First-principles data

- •N≡Si2Ga dangling bond with the N replaced by O, near the interface of Si$_{3}$N$_{4}$ on polar-face Al$_{0.25}$Ga$_{0.75}$N, 1.3 Å into amorphous Si$_{3}$N$_{4}$ from interface 1 (metal-polar Al$_{0.25}$Ga$_{0.75}$N(0001)/Si$_{3}$N$_{4}$): DFT-HSE06 (remark: one site in one model; shallow levels aren't counted) equilibrium defect charge state across the full band gap of Al$_{0.25}$Ga$_{0.75}$N 0.00 e